compound & space group & case & method & remark & energy of substitution [eV] \\
\hline
Fe$_{9}$Ta$_{2}$Sc & C2/m, #12 & lead on the tantalum site ($\mathrm{Pb_{Ta}}$), substitution level 1/6 & PBEsol & - & 2.15 \\
Ag2CdGeS4 & Pmn21 & Hg substituting for Cd, 1 in 4 & HSE06 & - & 1.08 \\
bridgmanite (MgSiO$_{3}$) & Pnma, #62 & molybdenum on the magnesium site ($\mathrm{Mo_{Mg}}$), substitution level 1/8 & r2SCAN & doubtful: the cell isn't fully relaxed & 7.01 \\
AgCoBa$_{2}$N & P4/mmm, #123 & chlorine on the nitrogen site ($\mathrm{Cl_{N}}$), substitution level 1/6 & HSE06 & - & -1.24 \\
Ca2SCl2 & R-3m & O substituting for S, 1 in 7 & HSE06+D3(BJ) & doubtful: it includes the strain energy of another functional's geometry & -0.22 \\
AlCoMoTi & F$\bar{4}$3m, #216 & iron on the molybdenum site ($\mathrm{Fe_{Mo}}$), substitution level 1/8 & r2SCAN & - & -0.41 \\
Ni$_{2}$SiO$_{4}$ & Fd$\bar{3}$m, #227 & niobium on the nickel site ($\mathrm{Nb_{Ni}}$), substitution level 1/8 & vdW-DF & doubtful: it includes the strain energy of another functional's geometry & -2.03 \\
B3 BeS & - & germanium on the sulfur site ($\mathrm{Ge_{S}}$), substitution level 1/27 & r2SCAN+rVV10 & - & 6.06 \\